First-principles data

compound & symmetry & theory & formation energy [eV/atom] \\
\hline
Cs2TlIO6 & Fm-3m & r2SCAN+rVV10 & -0.9 \\